We ran DFT (r2SCAN) on C2HgLa2 (space group C2/c) and found that its colour CIELAB (L*) is 78, its colour CIELAB (a*) is -3, its colour CIELAB (b*) is 14 and its colour CIELAB (C*) is 14.
We ran DFT (r2SCAN) on CrLi3N3Sr (space group R-3) and found that its mean Bader charge (Li) is 0.86 e, its mean Bader charge (Sr) is 1.46 e, its mean Bader charge (Cr) is 1.26 e and its mean Bader charge (N) is -1.77 e.
We ran hybrid DFT (HSE06) on C12H8Ag2N8O6 (space group C2/c) and found that its computed band gap is 2.41 eV.
We ran r2SCAN+rVV10 on Fr2GaNaP2 (space group Ibam) and found that its mean electron effective mass is 0.24 electron masses.
We ran DFT (r2SCAN) on CFeInMn2 (space group P4/mmm) and found that its net magnetic moment is 0.00 μB per atom.
When Ag5RhY6 (space group Cmmm) is calculated with DFT (r2SCAN), the absorption of a small sphere in water (400 to 700 nm) is 31 μm²/μm³ and the absorption of a small sphere in water (700 to 1350 nm) is 8.0 μm²/μm³.
When Gd3Ni (space group Pnma) is calculated with DFT (r2SCAN), the bulk modulus is 45 GPa.
We ran DFT (r2SCAN) on AlCoU (space group P-62m) and found that its mean Bader charge (U) is 1.01 e, its mean Bader charge (Co) is -2.05 e and its mean Bader charge (Al) is 1.04 e.
When Ca2Rh3Au (space group R-3m) is calculated with DFT (r2SCAN), the electrons per atom (filled shells, Rh 4d) is 8.5, the band centre from the Fermi level (filled shells, Rh 4d) is -2.12 eV, the electrons per atom (filled shells, Au 5d) is 9.6 and the band centre from the Fermi level (filled shells, Au 5d) is -5.23 eV.
We ran DFT (r2SCAN) on Ca3CuGa3Ge2 (space group P-62m) and found that its interband ε2 (3 eV) is 14 and its interband ε2 (5 eV) is 5.4.
When HfPt2Rh (space group P4/mmm) is calculated with DFT (r2SCAN) (remark: metallic, and in good metals electrons carry most of the heat), the bulk over shear modulus is 2.06, the longitudinal sound speed is 4.81 km/s, the transverse sound speed is 2.61 km/s, the mean sound speed is 2.91 km/s, the Debye temperature is 347 K and the minimum lattice thermal conductivity is 0.89 W/(m K).
We ran r2SCAN+rVV10 on AcKSe4Si (space group P21/m) and found that its electrons per atom (filled shells, Se 4p) is 4.6 and its band centre from the valence band top (filled shells, Se 4p) is -1.86 eV.
We ran r2SCAN+rVV10 shifted to the HSE06 gap on C2H4CuN8O2 (space group P-1) and found that its refractive index at long wavelengths is 1.72, its electronic permittivity is 2.97, its refractive index at 589 nm is 1.74, its birefringence at long wavelengths is 0.328, its birefringence at 589 nm is 0.344 and its Abbe number is 48.
When FeOF (space group P21) is calculated with hybrid DFT (HSE06), the sizes of the largest moments within atomic spheres (Fe) is 3.91 μB. Experiment gives FeOF (tetragonal, P42/mnm) an ordered moment of 4.8 μB (for Fe, neutron diffraction).
We ran hybrid DFT (HSE06) on Cl8CsMnSn2 (space group P-1) and found that its computed least direct gap is 1.83 eV and its computed band gap with spin-orbit coupling is 1.81 eV.
We ran r2SCAN+U+rVV10 on Cl6Cs2MgV (space group P-3m1) and found that its formation energy is -2.13 eV per atom.
When Br4I3Ta3Te (space group P3m1) is calculated with r2SCAN+rVV10, the hole mass (in the ab plane) is 9.4 m_e and the hole mass (along c) is 5.8 m_e.
When NS3Te4Y8 (space group R-3m) is calculated with DFT (r2SCAN), the reflectance (450 nm) is 27 %, the reflectance (550 nm) is 37 %, the reflectance (633 nm) is 43 % and the reflectance (650 nm) is 43 %.
When BaCrO8P2 (space group C2/m) is calculated with r2SCAN+U, the electron density of states mass is 2.0 m_e, the effective density of conduction states at 300 K is 7.2e+19 per cm³, the distance to the next conduction band of its spin is 3.02 eV, the distance to the conduction bottom of the other spin is 2.32 eV, the hole mass is 3.5 m_e and the hole density of states mass is 4.4 m_e.
We ran r2SCAN+rVV10 on Cl2Cs2I4Nb (space group I4/mmm) and found that its computed band gap is 0.63 eV.
When simple cubic Bi (space group Pm-3m) is calculated with r2SCAN+rVV10, the interband ε2 (0.5 eV) is 15, the interband ε2 (0.75 eV) is 3.6, the interband ε2 (1 eV) is 1.5, the interband ε2 (1.25 eV) is 0.75, the interband ε2 (1.5 eV) is 0.43 and the interband ε2 (2 eV) is 0.19.
We ran r2SCAN+rVV10 on AsHgP (space group R3m) and found that its mean electron effective mass is 0.21 electron masses.
When CaO6SnTl2 (space group R3) is calculated with DFT (r2SCAN), the nearest neighbours (Sn–O) is 2.07 Å, the nearest neighbours (Tl–O) is 2.18 Å and the nearest neighbours (Ca–O) is 2.28 Å.
When KSbO3-type Bi3O11Ru3 is calculated with DFT (r2SCAN), the mean spins with what they induce (Ru) is 0.90 μB.
When Rb3S2Te (space group P-62m) is calculated with r2SCAN+rVV10, the formation energy is -1.04 eV per atom.
We ran hybrid DFT (HSE06) on DyK2S4Tm (space group P2/m) (remark: 4f levels left out) and found that its computed band gap is 3.23 eV.
We ran r2SCAN+rVV10 on Cd3Zn2TeSe4 (space group Imm2) and found that its mean Bader charge (Cd) is 0.74 e, its mean Bader charge (Zn) is 0.84 e, its mean Bader charge (Te) is -0.62 e and its mean Bader charge (Se) is -0.82 e.
When CuIrLa2Sn4 (space group Amm2) is calculated with DFT (r2SCAN), the plasma frequency is 3.25 eV, the rms Fermi velocity is 5.18 ×10⁵ m/s, the resistivity times mean free path is 26.1 ×10⁻¹⁶ Ω m², the lowest plasma frequency is 2.13 eV, the highest plasma frequency is 3.97 eV and the resistivity times mean free path along best axis is 18.6 ×10⁻¹⁶ Ω m².
When Hf3RhS6 (space group R-3) is calculated with DFT (r2SCAN), the resistivity times mean free path along worst axis is 83.5 ×10⁻¹⁶ Ω m².
We ran DFT (r2SCAN) on PdRu3Y4 (space group P4/mmm) and found that its electrons per atom (filled shells, Y 4d) is 2.0, its band centre from the Fermi level (filled shells, Y 4d) is -1.90 eV, its electrons per atom (filled shells, Ru 4d) is 7.5, its band centre from the Fermi level (filled shells, Ru 4d) is -1.42 eV, its electrons per atom (filled shells, Pd 4d) is 9.3 and its band centre from the Fermi level (filled shells, Pd 4d) is -3.30 eV.
We ran r2SCAN shifted to the HSE06 gap with spin–orbit coupling on Hg2SiTe4 (space group I-42m) and found that its refractive index at 589 nm (across c) is 3.79 and its refractive index at 589 nm (along c) is 3.83.
When MgAu5Te (space group P4/mmm) is calculated with DFT (r2SCAN), the states at the Fermi level is 0.38 per eV per atom.